With MVS, we obtain for CrFeNi6 (P4/mmm) a density of states within about 0.2 eV of the Fermi level of 0.978 states/eV per atom, a spin polarisation near the Fermi level of 14.47 % and a largest spin moment on one atom of 3.119 μB.
With PBEsol, we obtain for Pd4Cu3Ga (Fmmm) a density of states within about 0.4 eV of the Fermi level of 0.260 states/eV per atom.
Calculations on Cr<sub>9</sub>W<sub>4</sub> (R-3m, #166) (-2.4% biaxial strain in the (0001) plane) with SG4 yield a computed band gap of 0.00 eV.
Calculations on AlGa<sub>2</sub>As<sub>3</sub> (Cmc2<sub>1</sub>, #36) (-1% uniaxial strain along [100]) with HSE06 yield a longest distance from As to its first shell of neighbours of 2.466 Å and a mean transverse strain of 0.233 %.